{"formula": "MoH2Cp adsorbed on Si-terminated tetragonal MoSi2(112)", "xc": "rev-vdW-DF2", "remark": "some starts fell apart, so it may be short-lived", "sum of net atomic Bader charges over the adsorbate [e]": -0.18, "ΔΦ_ads at an area of 1.24 nm² per adsorbate [eV]": -0.86, "wavenumber of the stiffest harmonic adsorbate mode [cm⁻¹]": 3151}
{"formula": "CHNH2 on the N/Ti-terminated (100) surface of TiN", "xc": "rev-vdW-DF2", "sum of net atomic Bader charges over the adsorbate [e]": -0.12, "ΔΦ_ads at an area of 1.07 nm² per adsorbate [eV]": -0.33, "wavenumber of the stiffest harmonic adsorbate mode [cm⁻¹]": 3422}
{"formula": "dicobalt hexacarbonyl tert-butylacetylene adsorbed on β-Si3N4(0001) with 6.0 NH2 and 6.0 NH per nm²", "case": "0.67 intact molecules per nm²", "xc": "r2SCAN+rVV10", "adsorbate charge state from Bader charge analysis (net charge, electron gain negative) [e]": -0.04, "ΔE_vac on adsorption [eV]": 0.30}
{"formula": "Ti(OiPr)4 adsorbed on bare Mo(110)", "case": "0.65 intact molecules per nm²", "xc": "r2SCAN+rVV10", "adsorbate charge state from Bader charge analysis (net charge, electron gain negative) [e]": -0.69, "work function change upon adsorption [eV]": -1.64}